{"formula": "a-SiO2 with 4.1 Si-CH3 groups/nm²", "case": "etch step (*O)3Si(CH3) + H2O(g) → (*O)3Si(OH) + CH4(g) (H2O replacing CH3), initial coordination shell of the reacting Si: 3 O at 1.62, 1.64 and 1.67 Å plus 1 C at 1.85 Å, scissile bond 1.85 Å, supercell area 1.45 nm²", "xc": "r2SCAN+rVV10", "remark": "one patch of a glass that a learned potential made; one site of one small amorphous model", "highest occupied level of the slab (before the step, relative to vacuum) [eV]": -7.25, "lowest unoccupied level of the slab (before the step, relative to vacuum) [eV]": -1.11, "change in the cell's outward dipole (at the transition state, from the surface before the step) [e Å]": 0.20}
{"formula": "bare Cu(111) versus amorphous SiO2 with 4.1 OH per nm²", "case": "initial uptake of trimethylaluminium after the inhibitor acetic acid (100 Pa; a full layer wherever it stays), precursor at 10 Pa", "xc": "transition-state theory on optB88-vdW//r2SCAN+rVV10 (no better than guessing on published processes)", "remark": "r2SCAN+rVV10 missed its lab check on sticking probabilities; first steps on ideal surfaces, not a film's selectivity; one patch of a glass that a learned potential made; the limits are for a further step that takes 1 s or no time; the slab has a lower form; this approach missed its lab check on selectivity; uptake on Cu(111) is rough; uptake on SiO2 may be too low", "lower limit of log10 of the uptake rate on Cu(111) over that on SiO2 (150 °C)": -4.7, "upper limit of log10 of the uptake rate on Cu(111) over that on SiO2 (150 °C)": -1.3}
{"formula": "I⁻ formation from gaseous SnH3I by electron-induced ion-pair dissociation, leaving SnH3⁺", "xc": "CCSD(T)//ωB97X-D3(BJ)", "remark": "not checked against measurements", "thermochemical threshold energy at 0 K [eV]": 7.40}
{"formula": "amorphous multicomponent oxide with In, Ga and Zn cations in a mole ratio of 1:3:2", "case": "In atom (bonded to 4 O; to 6 O without the defect; 3.24 Å from the defect) at interstitial H (charge -1; as a hydroxyl; nearest metals Zn at 2.3 Å, Ga at 2.4 Å, Ga at 2.4 Å, In at 2.8 Å and In at 3.2 Å)", "xc": "r2SCAN meta-GGA", "remark": "such values missed their lab check, which had only other elements; a learned potential made the glass; metals trap two of the electrons, and in HSE06 such forms are almost never as stable as charge +1; includes a lasting rearrangement of the glass", "quadrupole coupling C_Q of ¹¹⁵In [MHz]": -360, "field-gradient asymmetry η": 0.82}
{"formula": "amorphous In2O3 (a-In2O3)", "case": "O atom (bonded to 4 In; 3.20 Å from the defect) at an O vacancy (charge 0; the missing O was bonded to 3 In; nearest metals In at 1.5 Å, In at 2.0 Å, In at 2.3 Å, In at 3.4 Å and In at 3.6 Å)", "xc": "HSE06 on r2SCAN geometries", "remark": "such values missed their lab check; a learned potential made the glass; it may ionize in a larger cell", "quadrupole coupling C_Q of ¹⁷O [MHz]": 1.40}
{"formula": "NHNH on the (110) surface of tungsten", "xc": "detailed balance with unit sticking on rev-vdW-DF2", "remark": "this method missed its lab check on binding energies", "log10 of the desorption rate constant in s⁻¹ (200 °C)": -23.1, "log10 of the desorption rate constant in s⁻¹ (300 °C)": -16.1, "log10 of the desorption rate constant in s⁻¹ (400 °C)": -11.1}
{"formula": "gas-phase abstraction pathway from WF6 + SiCl3 to WF5 + SiCl3F", "xc": "ωB97X-D3(BJ)", "Hirshfeld charge on the W in the first product [e]": 0.94, "Si-F distance (new bond in the second product) [Å]": 1.58, "Si-F Mayer bond order (new bond in the second product)": 1.18, "Hirshfeld charge on the Si in the second product [e]": 0.42}
{"formula": "a-SiCN:H with 21 at.% H (modeled as Si46N32C26H28)", "case": "reaction Si-H + HF → Si-F + H2 of one molecule with one Si-H bond, at one 1.49 Å bond picked as typical, with the attacked Si bonded to H at 1.49, N at 1.81, C at 1.94 and C at 2.13 Å, and the leaving H to 1 Si", "xc": "r2SCAN on r2SCAN+rVV10 geometries", "remark": "barely checked against measurements; the glass is a bond-switching model; this glass's gap and easiest reactions may be those of defects; probably about 0.2 eV too low, to judge by coupled cluster on molecules", "transition-state energy (relative to the free gas and the empty glass) [eV]": 1.11, "activation barrier (from the molecule's lowest state beside the bond) [eV]": 2.01}
{"formula": "cubic InAs", "sg": "F-43m", "case": "fluorine-on-arsenic substitution, uncharged, F shifted off its lattice site, akin to an interstitial next to a vacancy, 1E20 defects per cm³", "xc": "r2SCAN + T-matrix and Boltzmann transport", "remark": "this method missed its lab check; the host's gap nearly or wholly closes in this functional; rough, as a distortion around the defect is nearly unstable", "mean phonon-defect scattering rate from the force-constant change alone (0.5 THz) [ns⁻¹]": 0.76, "mean phonon-defect scattering rate from the force-constant change alone (1 THz) [ns⁻¹]": 83, "mean phonon-defect scattering rate from the force-constant change alone (1.5 THz) [ns⁻¹]": 59, "mean phonon-defect scattering rate from the force-constant change alone (2 THz) [ns⁻¹]": 80}
{"formula": "the gas-phase dissociative electron attachment e⁻ + InCl3(NH3) → InCl2(NH3) + Cl⁻", "xc": "B2GP-PLYP-D3(BJ)//ωB97X-D3(BJ)", "remark": "not checked against measurements", "thermochemical threshold energy at 0 K [eV]": 0.46}
{"formula": "MoO2(NH)Cl(ad) → MoO2(NH)(ad) + Cl(ad) on β-Mo2N(001) (Mo/N-terminated)", "xc": "r2SCAN+rVV10//rev-vdW-DF2", "remark": "the same calculation in rev-vdW-DF2 missed its lab check; the program warned about an electronic state", "activation barrier from the adsorbed reactant [eV]": 0.21}
{"formula": "vacancy-compensated Ga-doped Pca2₁ Hf0.5Zr0.5O2, Ga on 6.25% of cation sites and vacancies on 1.56% of O sites", "case": "in-plane lattice fixed to the polar phase's (001) plane at 0% biaxial strain, most stable orientation of this phase, one Hf15Zr15Ga2O63 special quasirandom structure", "xc": "r2SCAN meta-GGA", "remark": "not checked against measurements", "energy relative to the polar Pca21 film [meV per formula unit]": 0.0}
{"formula": "the gas-phase reaction Al(N(CH3)2)2(iPr-amd) → Al(N(CH3)2)2 + iPr-amd", "case": "iPr-amd: N,N'-diisopropylacetamidinate", "xc": "a collision-limit estimate on CCSD(T)//PBE0-D3(BJ) with Lindemann falloff", "remark": "not checked against measurements", "log10 of an upper bound on the rate constant in s⁻¹ (300 °C, in 100 Pa of N2)": -24.3}
{"formula": "reaction Al(acac)(CH3)* → Al(CH3)* + acac* on Mo(110)", "case": "acac: acetylacetonate", "xc": "r2SCAN+rVV10//rev-vdW-DF2", "remark": "this method puts whole depositions too far uphill", "reaction energy (each species adsorbed separately) [eV]": 0.46}
{"formula": "CNH2/ε-TaN(10-11) (N-terminated surface)", "xc": "rev-vdW-DF2", "shortest bond from adsorbate C to surface Ta [Å]": 2.12, "shortest bond from adsorbate N to surface Ta [Å]": 2.31, "C-N bond length within the adsorbate [Å]": 1.44, "longest N-H bond length within the adsorbate [Å]": 1.03}
{"formula": "an adlayer of MoCp on Si-terminated tetragonal MoSi2(112)", "case": "1.24 nm² cell", "xc": "r2SCAN+rVV10//rev-vdW-DF2", "remark": "not checked against measurements; a forced packing, past saturation", "mean formation energy per adsorbate (4.8 per nm², against Mo(s), CH4(g) and H2(g)) [eV]": 5.21}
{"formula": "the fcc Ag(111) / fcc Ir(111) junction", "case": "listed from the bottom up, matched at 12:13 surface cells, strained by up to 1.3%, each crystal's close-packed rows turned from the last one's by 16°", "xc": "LAK + Landauer transport", "remark": "the same calculation in r2SCAN missed its lab check; an idealized interface", "specific resistance [fΩ m²]": 0.739, "mean electron reflection probability (incident from the lower Ag) [%]": 27.3, "mean electron reflection probability (incident from the upper Ir) [%]": 65.5, "Landauer conductance per area [×10¹⁵ S/m²]": 0.6277}
{"formula": "ZrO2", "sg": "Pca21", "case": "Ce on Zr's site", "xc": "r2SCAN with HSE06 band edges", "remark": "a further charge may be stable; not checked against measurements", "lowest stable charge [e]": -1}
{"formula": "CuCl2(001)", "case": "reaction Cu(CH3)2* → Cu vacancy + Cu(CH3)2(g) at a top Cu atom (originally bonded to 4 Cl), 1.67 nm² cell", "xc": "HSE06-D3(BJ)//r2SCAN+rVV10", "remark": "not checked against measurements; a lower magnetic state may exist; a state may be metastable; an electron also moves, which the equation doesn't show; its electronic state is in doubt", "desorption energy of the etch product [eV]": 2.93}
{"formula": "Mn_Si at the (011) twin boundary of MnP-type NiSi", "case": "one segregated atom for every 0.66 nm² of boundary", "xc": "r2SCAN meta-GGA", "remark": "not checked against measurements", "segregation energy from a substitutional site in bulk NiSi (negative if bound) (most stable site) [eV]": 0.13}
{"formula": "amorphous multicomponent oxide with In, Ga and Zn cations in a mole ratio of 2:1:2", "case": "O atom (bonded to 1 In, 1 Ga and 1 Zn at 1.93 to 2.08 Å), quenched, defect-free, sample ID 3", "xc": "r2SCAN with semicore states", "remark": "such values missed their lab check; a learned potential made the glass", "quadrupole coupling C_Q of ¹⁷O [MHz]": 3.49}
{"formula": "acid-mediated (H3O⁺) hydrolytic scission of the Si–O bond in aqueous Si(OH)3-OGa(OH)2(H2O) (a molecular model of gallium silicate)", "case": "3 additional explicit water molecules, 1 M etchant, associative mechanism", "xc": "ωB97M-V/C-PCM//B3LYP-D4", "remark": "this method missed its lab check; in ωB97M-V/SMD it lies below a neighboring minimum, so is no barrier from that side; includes the metal's uptake of water; the metal may hold too few waters; forms with a further bridge, which can be much lower, were left out", "Gibbs energy of the first transition state relative to the separated reactants (Si-O forms, 25 °C) [kJ/mol]": 44.0}
{"formula": "gaseous SiI(OMe)2", "case": "name: iododimethoxosilicon", "xc": "PBE0-D3(BJ)//ωB97X-D3(BJ)", "remark": "not checked against measurements", "vertical ionization energy [eV]": 7.85, "adiabatic ionization energy [eV]": 6.63, "vertical electron affinity [eV]": 1.16, "adiabatic electron affinity [eV]": 2.24, "anion vertical detachment energy [eV]": 2.98}
{"formula": "polar Pca2_1 Hf0.5Zr0.5O2(111) slab between the (0001) faces of two ruthenium electrodes shorted together", "case": "6 cation planes thick, ordered alloy, hcp Ru strained to fit the film, abrupt single-domain model, polarization counted from cubic fluorite, with 1/2 O added for each outermost cation at its top interface, polarized away from the top interface, at the interface that the polarization points away from", "xc": "r2SCAN+rVV10", "remark": "not checked against measurements", "areal density of contacts from the film's O to the electrode's Ru [per nm²]": 22.1, "shortest length of contacts from the film's O to the electrode's Ru [Å]": 1.99, "mean length of contacts from the film's O to the electrode's Ru [Å]": 2.15, "areal density of contacts from the film's Hf to the electrode's Ru [per nm²]": 11.0, "shortest length of contacts from the film's Hf to the electrode's Ru [Å]": 3.14, "mean length of contacts from the film's Hf to the electrode's Ru [Å]": 3.48}